Calculated properties

compound	space group	case	functional	remark	result
CuAl2	I4/mcm	F trapped at a vacancy of Al, F next to 2 Al	r2SCAN meta-GGA	-	lowest of the three local vibrational mode energies of F (host atoms fixed) 24 meV; F LVM energy (middle of 3 modes, fixed host) 29 meV; highest F vibrational frequency ħω in the rigid-lattice approximation 55 meV
bcc W(110) after random deposition of 4.4 Cl atoms/nm² and subsequent annealing	-	average of 2 samples, 114 Å² surface supercell	PBEsol + Boltzmann transport	the same calculation in r2SCAN missed its lab check	surface diffuseness 1 − p (0 = fully specular) 0.466; one surface's contribution to (ρ − ρ_0)d in a thick film, averaged over all current directions 6.26 μΩ cm nm; excess resistivity × film thickness per surface, thick-film limit, for current flow along [001] 6.76 μΩ cm nm; excess resistivity × film thickness per surface, thick-film limit, for current flow along [1-10] 5.76 μΩ cm nm
CHCN adsorbed on the Si-terminated NiSi2(111) surface	-	-	rev-vdW-DF2	this method missed its lab check	formation energy taking CH4(g), NH3(g) and H2(g) as reference states 3.60 eV
single rhodium adatom on a bare InP(110) surface	-	-	transition-state theory on r2SCAN+rVV10	this method missed its lab check on barriers; it lies within the top layers, so is no ordinary adatom	hop frequency per pathway in the easiest direction at 25 °C 21000 s⁻¹; hop frequency per pathway in the easiest direction at 100 °C 850000 s⁻¹; hop frequency per pathway in the easiest direction at 250 °C 5.9e+07 s⁻¹; hop frequency per pathway in the easiest direction at 400 °C 6.2e+08 s⁻¹
Pt_W in free-standing monolayer 2H-WSe2	-	-	dielectric-dependent range-separated hybrid r2SCAN	a charge is only barely stable	favoured charge state q for E_F in the middle of the gap 0.00 e; maximum stable charge state 1 e; q_min (stable charge states) -2 e
polar orthorhombic (Pca21) ZrO2 with La on 6.25% of the cation sites, Al on 6.25% of the cation sites and compensating vacancies on 3.12% of the O sites	-	stress-free, one quasi-random Zr28La2Al2O62 cell, single domain, axis 1 the long one and 3 along the polarization as counted from fluorite	r2SCAN+rVV10	not checked against measurements; the polar phase is strongly distorted	piezoelectric coefficient e33 -1.59 C m⁻²; piezoelectric coefficient e31 0.27 C m⁻²; piezoelectric coefficient e32 -2.31 C m⁻²; piezoelectric coefficient e15 0.10 C m⁻²; piezoelectric coefficient e24 1.12 C m⁻²
CH2C(ads) → CHC(ads) + H(ads) on CoAl(110) with mixed Al/Co termination	-	-	rev-vdW-DF2	not checked against measurements	surface reaction energy ΔE, each adsorbate in its own cell -0.02 eV
baddeleyite-type hafnia	-	arsenic-on-oxygen substitution, O site in a shell of 3 Hf, mean radius 2.08 Å, charge states +3 and +2 with net moments of 0 μB and 1 μB respectively, the +3 state being metastable	r2SCAN meta-GGA	it has rearranged away from the named sites; one charge is never the lowest (negative U); such energies were too low in their lab check	vertical optical emission energy, conduction band to defect, charge +3 before capture 1.06 eV; optical ionization energy (vertical) for electron detrapping from charge +2 4.07 eV
SiO2 (amorphous, 4.1 surface OH per nm²)	-	S atom (in a molecule with no bond to the surface; bonded to H and C; accepting 2 H bonds from O) of intact adsorbed HexSH, θ = 0.69 nm⁻²	HSE06 ΔSCF on r2SCAN+rVV10 geometries	its lab check passed, but had no case like this; one small patch, and a learned potential made the glass; the surface is metastable, as it has a lower form	S 2p3/2 XPS binding energy referred to the vacuum level of the surface before adsorption and calibrated to a single measured peak 169.20 eV
β-gallium(III) oxide	-	interstitial carbon, charge +2, C1 symmetry, local vibrational mode: the 2nd highest of 3, mainly a stretch of O-C	PBEsol at r2SCAN's lattice	its lab check passed, but had no case like this	ν_harm 1281 cm⁻¹
In on As's site near the interface of Al2O3 on In-terminated InAs(001)	-	5.1 Å into the InAs from interface 1, the upper cation-terminated (001) face of InAs against Al2O3, at a site bonded to 4 In	HISS	one site in one model; shallow levels aren't counted; a stable charge may be missing	lowest-energy charge state over the entire InAs bandgap -1 e
dissociation step *Si(CH3)3(OH) → *Si(CH3)2(OH) + *CH3 on the (110) facet of Mo	-	-	r2SCAN+rVV10//rev-vdW-DF2	the same calculation in rev-vdW-DF2 missed its lab check; the saddle is mainly another motion than the bond's breaking	forward activation barrier from the adsorbed reactant 0.66 eV; apparent activation energy relative to the gas-phase reactant -0.50 eV
gas-phase reaction Ru(acac)2(CO)2 + NH3 → Ru(NH2)(acac)(CO)2 + Hacac	-	acac: acetylacetonato	transition-state theory on r2SCAN-D4//PBE0-D3(BJ)	not checked against measurements; the saddle lies below the separated products; a lower saddle may have been missed; the barrier from the reactants' complex may be much higher	log10 of the pseudo-first-order rate constant in s⁻¹ at 100 Pa of co-reactant and 200 °C -8.1; log10 of the pseudo-first-order rate constant in s⁻¹ at 100 Pa of co-reactant and 300 °C -6.2; log10 of the pseudo-first-order rate constant in s⁻¹ at 100 Pa of co-reactant and 400 °C -4.9
a regular Hf-O bond near the interface of amorphous HfO2 on amorphous SiO2	-	2.1 Å into the amorphous HfO2 from interface 1, total charge 0, reaction: among the atoms of Hf-O + H2O, a step that breaks Hf-O, Hf-O, Hf-O and O-H and forms Hf-O, Hf-O, Hf-O, Hf-O, Hf-O and O-H	HSE06 hybrid DFT	one path at one site in one model; not checked against measurements	E_IS relative to neutral site + H2O(g) -0.18 eV; energy change from the isolated neutral site and gaseous H2O to the final state 1.32 eV
amorphous In-Ga-Zn oxide (In:Ga:Zn = 5:1:3)	-	O atom (bonded to 3 In and 1 Zn at 1.99 to 2.28 Å) (the higher in coupling of 2 such), defect-free, quenched sample 3	r2SCAN with semicore states	such values missed their lab check; a learned potential made the glass	NQCC C_Q for ¹⁷O 2.42 MHz
second transition state in the aqueous cleavage of the Si-O bond of Si(CH3)3-OSiH3 (a cluster model of a low-k organosilicate) by H2O2 (keeping its O-O bond)	-	3 further explicit waters, etchant at 1 mol/L, associative path; at this point: Si-O breaks and 2 H transfers	ωB97M-V/SMD//B3LYP-D4	-	Wiberg index of the scissile Si–O bond to the leaving group 0.41; central Si atomic charge (IAO) 1.49 e; q_IAO(leaving O) -1.00 e
H transfer from N2H4* to hfac* to form Hhfac* and NH2NH* on the Rh(211) surface	-	Hhfac: hexafluoroacetylacetone (enol), hfac: hexafluoroacetylacetonate	harmonic transition-state theory on RPBE//rev-vdW-DF2	a lower minimum lies just before the saddle	lg(k_f/s⁻¹) at 200 °C, site-normalised, unit coverages 11.7; lg(k_f/s⁻¹) at 300 °C, site-normalised, unit coverages 11.8; lg(k_f/s⁻¹) at 400 °C, site-normalised, unit coverages 11.9
amorphous Si3N4 with 4.3 NH2 and 4.3 NH per 100 Å² of surface	-	(1,3-cyclohexadiene)(p-cymene)ruthenium adsorbed on a full inhibitor layer of acetylacetone (enol) (bound by Hacac + NH2* → C5H7O2* + NH3; 3.4 per nm²), less one molecule per cell,, 1.16 nm² surface unit cell, gas-phase pressure of 10 Pa	transition-state theory on r2SCAN+rVV10	not checked against measurements; crowded by its periodic images; one patch of a glass that a learned potential made; the slab has a lower form; with estimated vibrations	log10 θ_mol,eq (fractional, non-reactive) at 250 °C -7.5
the reaction Ru(acac)2(CO)2(g) + 6 (CH3)2NNH2(g) → Ru(s) + 6 CH3NCH2(g) + 6 HCN(g) + 6 CO(g) + 13 H2(g)	-	acac: acetylacetonate	r2SCAN+rVV10//rev-vdW-DF2	this method missed its lab check, putting depositions too far uphill	ΔE_elec of reaction 22.17 eV; free energy of reaction, ΔG_r, at 200 °C and a partial pressure of 1 bar for each gas 1.59 eV; free energy of reaction, ΔG_r, at 300 °C and a partial pressure of 1 bar for each gas -1.87 eV; free energy of reaction, ΔG_r, at 400 °C and a partial pressure of 1 bar for each gas -5.36 eV
cuprite copper(I) oxide	-	-	optB88-vdW//rev-vdW-DF2	not checked against measurements	enthalpy of formation at 298 K from solid Cu and O2 gas at 1 bar (harmonic approximation) -0.527 eV atom⁻¹
native cobalt oxide, modelled as wurtzite CoO(0001) with 5.7 bridging OH/nm²	-	reaction O-H* + RuCp2 → O-Ru(C5H5)* + CpH (RuCp2 = bis(cyclopentadienyl)ruthenium), 1.40 nm² surface unit cell, gas-phase pressure of 10 Pa	transition-state theory on r2SCAN+rVV10	this method missed its lab check on sticking probabilities; with estimated vibrations	log10 of the net turnover frequency in s⁻¹ at 150 °C, neglecting competing reactions -13.6; log10 of the net turnover frequency in s⁻¹ at 250 °C, neglecting competing reactions -10.3; log10 of the net turnover frequency in s⁻¹ at 350 °C, neglecting competing reactions -8.2; log10 of the net turnover frequency in s⁻¹ at 450 °C, neglecting competing reactions -6.8
interstitial O in amorphous In-Ga-Zn oxide (In:Ga:Zn = 1:1:2)	-	charge -1, with O bonded to Ga at 2.00 Å, Zn at 2.05 Å, In at 2.26 Å	r2SCAN meta-GGA	a learned potential made the glass	Bader effective charge of that O -1.08 e
orthorhombic Ni2Si (dinickel silicide)	Pnma	unsupported 0.18-nm-thick nanosheet with (010) faces, made, thickness of 1 atomic plane	RPBE on rescaled r2SCAN geometries	this method missed its lab check on elements' work functions	work function 4.97 eV
tetragonal N3Ta4	I4/mmm	ruthenium diffusion via vacancies, atomically ordered alloy, impurity substituting for tantalum and paired with a vacant tantalum site	RPBE on r2SCAN geometries	not checked against measurements	vacancy–solute binding energy, positive for attraction 0.37 eV
gas-phase dissociative electron attachment e⁻ + RhCp(CO)(SMe2) → Rh(CO)(SMe2) + Cp⁻	-	-	ωB97M-V//ωB97X-D3(BJ)	not checked against measurements	thermochemical onset at 0 K 1.46 eV
polar orthorhombic (Pca21) ZrO2 with Sc on 6.25% of the cation sites and compensating vacancies on 1.56% of the O sites	-	(111) epitaxial film, +3% biaxial strain, alloy modeled by one Zr30Sc2O63 SQS	DFT (PBEsol)	not checked against measurements; the polar phase is strongly distorted	a 5.305 angstrom; cell length b 5.109 angstrom; cell length c 5.127 angstrom
iridium adatom on the (110) face of fcc iridium	-	ideal bulk termination	RPBE	the same calculation in r2SCAN missed its lab check	hopping barrier along [-110] 0.92 eV; activation energy Q for diffusion in the [-110] direction, including formation and migration 1.47 eV; migration barrier across [-110] 0.92 eV; total diffusion barrier perpendicular to [-110] (formation energy plus migration barrier) 1.47 eV
reaction SbCl2I(g) + e⁻ → SbClI⁺(g) + Cl(g) + 2e⁻	-	-	B2GP-PLYP-D3(BJ)//ωB97X-D3(BJ)	not checked against measurements	thermochemical onset at 0 K 11.21 eV
bare C54-phase TiSi2(001)	-	reaction HfCl4 → HfCl3* + Cl* at a full inhibitor layer of aniline (bound by aniline → C6H6N* + H*; 4.5 per nm²), less one molecule per cell,, 1.57 nm² surface unit cell, gas-phase pressure of 10 Pa	transition-state theory on optB88-vdW//r2SCAN+rVV10	not checked against measurements; from a constrained structure, not a true saddle; the inhibitors move aside, over an unknown barrier; the product can fall back, so it assumes a further step that takes 1 s; the slab has a lower form; the top may be a constrained point on the way into the layer; with estimated vibrations	log10 of the net turnover frequency in s⁻¹ at 150 °C, neglecting competing reactions -8.5; log10 of the net turnover frequency in s⁻¹ at 250 °C, neglecting competing reactions -9.5; log10 of the net turnover frequency in s⁻¹ at 350 °C, neglecting competing reactions -10.2
partially F-substituted Si(111):Cl (one Cl per top Si atom, 0.9 Cl nm⁻² exchanged for F)	-	reaction Cl(surface) + 1/2 F2(g) → F(surface) + 1/2 Cl2(g), simulation cell with a 1.15 nm² cross-section parallel to the surface	RPBE//r2SCAN+rVV10	r2SCAN+rVV10 missed its lab check on metals	mean reaction energy between zero coverage and this coverage -2.13 eV
Si nitride Si-N scission by H3PO4 (Si(NH2)2(OH)-NH2 cluster, aqueous phase)	-	3 additional explicit H₂O, etchant at 1 mol L⁻¹, associative reaction path	ωB97M-V/SMD//B3LYP-D4	this method missed its lab check	electronic energy ΔE of the prereaction complex referenced to the free reactants -79.9 kJ/mol; relative electronic energy of TS1 (Si–O formation and H transfer, separated reactants set to zero) -64.7 kJ/mol; electronic energy ΔE of the first intermediate (an adduct) with the separated reactants as zero -164.8 kJ/mol; ΔE_el(separated reactants → adduct IM2) -164.9 kJ/mol; electronic energy of the second transition state (Si–N bond breaking) with respect to the isolated reactants -107.6 kJ/mol; E_el(product complex) − E_el(separated reactants) -148.1 kJ/mol
single H atom trapped in an O vacancy in low-density amorphous InGaZnO4 (4.75 g cm⁻³)	-	charge state -1, H bonded to Zn (1.77 Å) and In (1.91 Å), closest O 2.80 Å away from H	r2SCAN meta-GGA	a learned potential made the glass; this method's wavenumbers just missed their lab check	frequency of the highest harmonic H mode 1315 cm⁻¹; Bader charge of H -0.46 e